Calculated properties

crystal	case	theory	remark	nuclear quadrupole coupling constant C_Q of ¹⁷O [MHz]
amorphous InGaZnO4 of low density (5.24 g/cm³)	O atom (bonded to 1 Ga and 2 Zn at 1.82 to 1.94 Å), defect-free, quenched sample 7	HSE06 on r2SCAN geometries	such values missed their lab check; a learned potential made the glass	4.56